Computed values

formula	symmetry	system	method	remark	result
intermetallic Ti<sub>3</sub>CuAl<sub>2</sub>	P2/m	neutral Al<sub>Cu</sub> center, 24-atom cell	DFT-PBEsol	-	density of states within about 0.4 eV of the Fermi level 0.922 states/eV per atom
Tl<sub>3</sub>FeCl<sub>5</sub> (thallium iron chloride)	Fmmm	-	HSE12s	-	theoretical gap between filled and empty levels 3.871 eV; largest spin moment on one atom 3.598 μB
DyCuSb<sub>2</sub> (dysprosium copper antimonide)	P4/nmm	-	SevenNet-l3i5 (machine-learned potential)	-	volume 22.9 Å³ per atom
Au<sub>12</sub>Ge (gold germanide)	Im-3	(001) slab, 11.5 Å film	SOGGA	doubtful: it includes the strain energy of another functional's geometry	surface energy 1.18 J/m²
InGa<sub>2</sub>B<sub>2</sub>P<sub>5</sub>	R3m	-	PET-OMAD-S+D3(BJ) (machine-learned potential)	-	volume 16.9 Å³ per atom
Zr<sub>2</sub>CoSi (zirconium cobalt silicide)	Pmc2<sub>1</sub>	(010) slab, 15.9 Å film	DFT-PBEsol	-	density of states within about 0.2 eV of the Fermi level 1.096 states/eV per atom
intermetallic HfAgZn	-	film with its surfaces parallel to the (100) planes, about 8 Å thick (on the ordered crystal's own axes), with Pd for the outermost Ag	DFT-PBEsol	-	work function 4.13 eV
Ta<sub>2</sub>NbVN<sub>4</sub> (tantalum niobium vanadium nitride)	P-6m2	Mo<sub>V</sub> center, 1 in 4	PBEsol+DMFT	-	largest lasting moment of a d shell in the paramagnet 0.130 μB; largest instantaneous moment of a d shell 1.690 μB
TlGaF6	R-3	-	DFT (LDA)	-	theoretical widest gap near the Fermi level 2.808 eV; theoretical gap between filled and empty levels 2.808 eV
Cd3Hg2Te5	Imm2	(100) surface, 6.9 Å film	DFT-PBEsol	-	electron affinity 3.91 eV
K<sub>4</sub>Cu<sub>2</sub>SbBi	Amm2	-	DFT-r2SCAN	-	lattice constant a 6.295 Å; lattice constant b 10.62 Å; lattice constant c 7.971 Å
Hf2WAlGa2	C2/m	-	DFT-r2SCAN	-	mean distance from Al to its 6 nearest neighbours 2.622 Å; mean distance from Ga to its 6 nearest neighbours 2.624 Å
SrScAs	P4/nmm	(101) surface, 11.6 Å film	DFT (LDA)	-	density of states within about 0.2 eV of the Fermi level 0.992 states/eV per atom
Y<sub>2</sub>Ir<sub>3</sub>GaSi<sub>4</sub> (yttrium iridium gallium silicide)	C222	Sn<sub>Si</sub> center (site 3 of 3), 1 in 12	MACE-MPA-0 (machine-learned potential)	-	substitution energy 0.82 eV
MnHfSb<sub>2</sub> (manganese hafnium antimonide)	P-3m1	(10-10) slab, 10.3 Å film	DFT-PBEsol	-	surface energy 1.10 J/m²
intermetallic ZrAu<sub>2</sub>Ga	Fm-3m	(110) slab, 4.6 Å film	DFT-PBEsol	-	surface energy 1.18 J/m²